crystal	symmetry	system	method	remark	result	expt.
RaSnCl$_6$	R$\bar{3}$	-	HSE06 hybrid DFT	-	calculated energy band gap 3.97 eV	-
Pb$_2$CrO$_4$	I4/mmm	in the unit cell of Ba$_2$CrO$_4$	PBEsol+SOC	-	total magnetic moment per atom 0.28 Bohr magnetons per atom	-
CdHg$_4$Zn$_3$Te$_8$	R3m	-	Stillinger-Weber (force field)	without LO-TO splitting	highest phonon wavenumber at q = 0 (without LO–TO splitting) 267 cm^-1	-
BiSb$_3$O$_8$	C2	-	DFT (PBEsol)	-	calculated energy band gap 2.48 eV	-
ZnTe	P6$_4$22	sheared by +6.75% between the [0001] and [1$\bar{1}$00] axes	r2SCANh	-	calculated min. direct gap 1.522 eV; strain-induced change in total energy 11.98 meV per atom; tangential stress 2.206 GPa	unstrained ZnTe (cubic, F-43m): band gap = 2.2 eV (298 K)
ZnTiF6	Fm-3m	-3% biaxial strain in the (001) plane	DFT (PBEsol)	without LO-TO splitting	highest phonon wavenumber at q = 0 (without LO–TO splitting) 727 cm^-1	-
HfNb	P2$_1$/m	-	PBEsol+DMFT	-	largest lasting magnetic moment of any d shell in the paramagnetic regime 0.144 μ_B; maximum equal-time d-shell moment 1.755 μ_B; quasiparticle mass enhancement 1.074	-
W$_2$Ta$_2$S$_7$Se	P3m1	-	r2SCAN+D3(BJ)	-	volumetric mass density 7.520 g/cm^3; mean distance to the closest neighbouring atom 2.444 Å; lattice parameter along the a axis 3.259 Å; lattice parameter c 24.80 Å; average distance from the Ta site to its 6 nearest neighbors 2.475 Å	-
Cu$_2$ZnSiS$_2$Se$_2$	Fmm2	under biaxial strain of -3% in the (001) plane	DFT (PBEsol)	-	strain-induced change in total energy 10.96 meV per atom; mean in-plane normal stress in the tension-positive convention -3.140 GPa	-
HfRu$_2$B$_2$	I4/mmm	-	optB88-vdW	-	mean atomic volume 12.2 Å³ per atom	-
V$_2$MoAl	Ama2	-	HSE06 hybrid DFT	-	calculated energy band gap 0.00 eV	-
SnCaN2O8	C2/m	-	MACE-MPA-0 (machine-learned potential)	-	mean atomic volume 12.0 Å³ per atom	-
TiTa$_2$Si$_6$	C222	-	BEEF-vdW	-	electronic DOS in a window of about ±0.2 eV centered on the Fermi energy 0.249 states/eV per atom	-
FeRuRhGe	F$\bar{4}$3m	-	MS-PBEl	-	mean atomic volume 13.3 Å³ per atom	-
TaRh$_2$	P2$_1$/m	-	PET-OMat-S (machine-learned potential)	-	mean atomic volume 15.3 Å³ per atom	-
Al4P3Sb	R3m	-	PET-MAD-S 1.6 (machine-learned potential)	-	mean atomic volume 22.5 Å³ per atom	-
HgZn$_3$Te$_4$	P3m1	-	DD-RSH-CAM	-	calculated min. direct gap 1.459 eV	-
MgCdSSe	R3m	-1.5% biaxial strain in the (0001) plane	PBEsol+D3	-	strain-induced change in total energy 3.525 meV per atom; mean in-plane normal stress in the tension-positive convention -1.449 GPa	-
Hf$_2$MoIn	P4/mmm	-	DFT (PBEsol)	without LO-TO splitting	highest phonon wavenumber at q = 0 (without LO–TO splitting) 195 cm^-1	-
Mg$_2$CdHgS$_2$Se$_2$	Pmm2	+3% biaxial strain in (010), no Poisson relaxation	r2SCAN meta-GGA	-	calculated energy band gap 1.46 eV	-
Cs$_2$LaAgI$_6$	P$\bar{3}$m1	-	vdW-DF3-opt1	-	m$_h$* (harmonic average over directions) 1.003 m₀	-
LiNbO$_3$	P4mm	-	GW (G0W0@PBEsol)	-	calculated energy band gap 3.72 eV	LiNbO3 (R3c): band gap = 4.0 eV (approximate)
WSSe	P$\bar{3}$m1	under biaxial strain of -0.8% in the (0001) plane	DFT-LDA	-	mean atomic volume 18.2 Å³ per atom	-
Ag$_3$Cu	I4/mmm	-	DFT (PBEsol)	-	lowest q = 0 optical phonon frequency ν$_{opt}$ (minus sign if imaginary) 111.3 cm^-1; phonon-limited basal-plane resistivity at 300 K 2.100 μΩ·cm; c-axis resistivity due to electron-phonon scattering at 300 K 1.994 μΩ·cm; electron-phonon coupling constant λ 0.143; electronic mean free path ℓ at 300 K 41.16 nm	-